InGaAsBi [R3m, #160], neutral vacant Bi site, 28-atom simulation cell, with respect to the elemental phases
functional: DFT (LDA)
remark: doubtful: it includes the strain energy of another functional's geometry
ΔEf: 2.7 eV

ordered W0.75Mo0.25Se2 [Pmm2, #25], neutral vacant Se site (site 4 of 4), 24-atom simulation cell, with respect to the elemental phases
functional: DFT (LDA)
remark: doubtful: it includes the strain energy of another functional's geometry
ΔEf: 3.4 eV

InGa2Bi3 [P3m1, #156], neutral vacant Bi site (next to 1 Ga and 3 In), 24-atom simulation cell, with respect to the elemental phases
functional: DFT-PBE
remark: doubtful
ΔEf: 1.4 eV

ordered Sc0.5Al0.5N [P4/mmm, #123], neutral vacant Al site, 32-atom simulation cell, with respect to the elemental phases
functional: MACE-MPA-0 (machine-learned potential)
ΔEf: 5.0 eV

CdInAlO4 [Imma, #74], neutral Al self-interstitial, 28-atom simulation cell, with respect to the elemental phases
functional: DFT-PBEsol
ΔEf: 0.9 eV

β-Ga2Se3 [Cc], neutral Se vacancy (site 2 of 3), 30-atom cell, Ga-rich
functional: AM05
remark: doubtful: it includes the strain energy of another functional's geometry
ΔEf: 0.3 eV

Mn2CoCuSb2 [R3m, #160], neutral vacant Mn site (4-fold site), 24-atom simulation cell, with respect to the elemental phases
functional: DFT-PBEsol
remark: doubtful: it includes the strain energy of another functional's geometry
ΔEf: 0.4 eV

hexagonal WSi2, neutral vacant W site, 27-atom simulation cell, W-rich chemical potentials
functional: DFT-PBE
ΔEf: 1.9 eV

ordered Si0.5Ge0.25Sn0.25 [P3m1, #156], neutral antisite Si on the Sn sublattice, 36-atom simulation cell, with respect to the elemental phases
functional: DFT-r2SCAN
ΔEf: -0.4 eV

ordered Ga0.5Al0.5As [P3m1, #156], neutral vacant Al site (site 1 of 4), 48-atom simulation cell, with respect to the elemental phases
functional: DFT-PBEsol
remark: doubtful
ΔEf: 3.8 eV

YB6 [Pm-3m], neutral B interstitial, 28-atom cell, Y-rich
functional: DFT-PBEsol
ΔEf: 3.9 eV

ordered Si1.5Ge1.5N4 [R3, #146], neutral vacant N site (next to 3 Ge), 28-atom simulation cell, with respect to the elemental phases
functional: PBE+D3
remark: doubtful: it includes the strain energy of another functional's geometry
ΔEf: 2.1 eV

GaSb, neutral antisite Ga on the Sb sublattice, 32-atom simulation cell, Sb-rich chemical potentials
functional: PBE+D3
remark: doubtful: it includes the strain energy of another functional's geometry
ΔEf: 1.5 eV

TaSiC2 [P6_3mc, #186], neutral vacant C site (next to 1 Si and 3 Ta), 32-atom simulation cell, with respect to the elemental phases
functional: DFT-PBE
ΔEf: 1.0 eV

Nb2AlC MAX phase [P63/mmc], neutral C vacancy, 32-atom cell, from the pure elements
functional: vdW-DF-cx
remark: doubtful: it includes the strain energy of another functional's geometry
ΔEf: 2.8 eV

ordered Sb2S0.5Te2.5 [P1, #1], neutral Sb self-interstitial, 30-atom simulation cell, with respect to the elemental phases
functional: PET-OMAD-S+D3(BJ) (machine-learned potential)
ΔEf: 1.6 eV

Ni3Zn2O8 [P63mc], neutral Zn interstitial, 26-atom cell, from the pure elements
functional: WC
remark: doubtful: it includes the strain energy of another functional's geometry
ΔEf: -1.8 eV

TaWMoSi6 [Fmm2, #42], neutral vacant Si site (next to 1 Mo, 5 Si, 3 Ta and 1 W), 27-atom simulation cell, with respect to the elemental phases
functional: rSCAN
remark: doubtful: it includes the strain energy of another functional's geometry
ΔEf: 2.8 eV

FeTaO4 [P21/c], neutral Ta vacancy, 36-atom cell, from the pure elements
functional: WC
remark: doubtful: it includes the strain energy of another functional's geometry
ΔEf: 11.6 eV

CsAg2I3 [Cmcm, #63], neutral antisite I on the Ag sublattice, 24-atom simulation cell, with respect to the elemental phases
functional: DFT-PBEsol
ΔEf: 0.3 eV

Ta2W2CN [P2/m, #10], neutral vacant N site, 24-atom simulation cell, with respect to the elemental phases
functional: DFT-r2SCAN
remark: doubtful: it includes the strain energy of another functional's geometry
ΔEf: 1.9 eV

TaWC2 [Pmm2, #25], neutral vacant Ta site, 32-atom simulation cell, with respect to the elemental phases
functional: SevenNet-l3i5 (machine-learned potential)
ΔEf: 4.0 eV

MgSnN2 [R3m, #160], neutral vacant N site (next to 3 Mg and 1 Sn), 28-atom simulation cell, with respect to the elemental phases
functional: RPBE
remark: doubtful: it includes the strain energy of another functional's geometry
ΔEf: 0.4 eV

ordered W0.5Mo0.5Ge0.5Si1.5 [P4mm, #99], neutral antisite Ge on the Mo sublattice, 24-atom simulation cell, with respect to the elemental phases
functional: DFT-PBE
remark: doubtful: it includes the strain energy of another functional's geometry
ΔEf: 5.7 eV

TaMoS3Se [P3m1, #156], neutral antisite Mo on the S sublattice (site 1 of 3), 24-atom simulation cell, with respect to the elemental phases
functional: rev-vdW-DF2
ΔEf: 4.3 eV

rhombohedral BaTiO3 [R3m, #160], neutral vacant Ti site, referenced to the elemental phases, 35 atoms per supercell, biaxial ε∥ = -1.6% in (0001)
functional: PET-OMat-S+D3(BJ) (machine-learned potential)
ΔEf: 14.0 eV

ScInAl2O6 [R3, #146], neutral vacant In site, 40-atom simulation cell, with respect to the elemental phases
functional: SevenNet-0 (machine-learned potential)
ΔEf: 7.1 eV

Zr10Al6O [P-31m], neutral Al-on-Zr antisite (site 3 of 3), 34-atom cell, from the pure elements
functional: DFT-PBEsol
remark: doubtful: it includes the strain energy of another functional's geometry
ΔEf: -0.1 eV

WAlBi [I4mm], neutral W vacancy, 27-atom cell, from the pure elements
functional: AM05
remark: doubtful: it includes the strain energy of another functional's geometry
ΔEf: -0.2 eV

β-PbO, neutral vacant Pb site, 32-atom simulation cell, Pb-rich chemical potentials
functional: rVV10
ΔEf: 3.5 eV

KRbSn2O3 [R-3m, #166], neutral vacant Sn site, 28-atom simulation cell, with respect to the elemental phases
functional: DFT-PBEsol
ΔEf: 4.4 eV

PdNb2S6, neutral vacant S site (site 2 of 3) in a sheet, 27-atom simulation cell, with respect to the elemental phases
functional: DFT-r2SCAN
ΔEf: 2.1 eV